Simulation summary

| crystal | symmetry | method | V/N [Å³/atom] |
|---|---|---|---|
| Mg4S3Te | Cm, monoclinic | PBEsol | 24.9 |